molybdenum silicide Mo<sub>2</sub>Si (I4/mcm), +5.4% shear deformation between [100] and [001] by DFT-HSE06 -> DOS near E<sub>F</sub> (about ±0.2 eV) 0.597 states/eV per atom, total energy per atom referenced to zero strain 19.29 meV/atom, shear stress τ 8.300 GPa
zirconium tantalum tin sulfide ZrTaSnS<sub>6</sub> (P3m1), same cell size and shape as ZrTaSnSe<sub>6</sub> by HSE12s+SOC -> DOS near E<sub>F</sub> (about ±0.2 eV) 0.257 states/eV per atom
calcium silver gallium germanide CaAg<sub>2</sub>GaGe (I4mm), same cell size and shape as SrAg<sub>2</sub>GaGe by DFT-HSE06 -> DOS near E<sub>F</sub> (about ±0.2 eV) 0.332 states/eV per atom
scandium niobium germanide ScNbGe (P4/nmm) by DFT (LDA) -> DOS near E<sub>F</sub> (about ±0.2 eV) 1.048 states/eV per atom
Mn-Co-Zn compound MnCoZn<sub>4</sub> (P4/mmm) by DFT (LDA) -> DOS near E<sub>F</sub> (about ±0.2 eV) 0.568 states/eV per atom, spin polarization around the Fermi energy -18.51 %, maximum local spin moment 2.460 μ_B
potassium zirconium tantalum oxide K<sub>2</sub>ZrTaO<sub>6</sub> (Fm-3m) by MS2 -> DOS near E<sub>F</sub> (about ±0.2 eV) 0.520 states/eV per atom
Ta-W-Ir compound Ta<sub>2</sub>WIr (Fm-3m) by AM05 -> DOS near E<sub>F</sub> (about ±0.2 eV) 0.688 states/eV per atom, average electron speed at the Fermi level 4.619 10⁵ m/s
ordered TiTa<sub>0.5</sub>Nb<sub>0.5</sub>C<sub>2</sub> (P2/m) by DFT-HSE06 -> DOS near E<sub>F</sub> (about ±0.2 eV) 0.253 states/eV per atom
tetragonal YC2 (I4/mmm), -1% biaxial strain in the (001) plane by SOGGA -> DOS near E<sub>F</sub> (about ±0.2 eV) 0.248 states/eV per atom, average electron speed at the Fermi level 9.536 10⁵ m/s, total energy per atom referenced to zero strain 2.625 meV/atom, average in-plane stress (tensile positive) -3.092 GPa
vanadium gallium germanide V<sub>4</sub>GaGe (P4/mmm) by SCAN+rVV10 -> DOS near E<sub>F</sub> (about ±0.2 eV) 0.695 states/eV per atom
Ba-Mg-Sn compound BaMgSn (P4/nmm) by DFT-HSE06 -> DOS near E<sub>F</sub> (about ±0.2 eV) 0.064 states/eV per atom
indium gold antimonide InAu<sub>2</sub>Sb (R-3m), +1.6% [1-100] uniaxial strain by HSEsol -> DOS near E<sub>F</sub> (about ±0.2 eV) 0.375 states/eV per atom, average electron speed at the Fermi level 12.51 10⁵ m/s, total energy per atom referenced to zero strain -0.733 meV/atom, uniaxial stress (tension positive) -0.382 GPa
Sr-Au compound SrAu (R-3m) by vdW-DF-C09 -> DOS near E<sub>F</sub> (about ±0.2 eV) 0.455 states/eV per atom, average electron speed at the Fermi level 6.363 10⁵ m/s, shear modulus (VRH average) 8.17 GPa, E<sub>Hill</sub> 22.44 GPa, elastic stiffness c11 75.92 GPa, elastic stiffness c12 53.34 GPa
WRe<sub>2</sub>S<sub>5</sub>Te (Cm) by optB86b-vdW -> DOS near E<sub>F</sub> (about ±0.2 eV) 0.307 states/eV per atom
Cu2PS4 (I-42m), +1.2% biaxial strain in the (001) plane by DFT (LDA) -> DOS near E<sub>F</sub> (about ±0.2 eV) 0.896 states/eV per atom
Cu-Al compound CuAl (Cmme), same cell size and shape as AgAl by DFT-PBEsol (remark: doubtful) -> DOS near E<sub>F</sub> (about ±0.2 eV) 0.343 states/eV per atom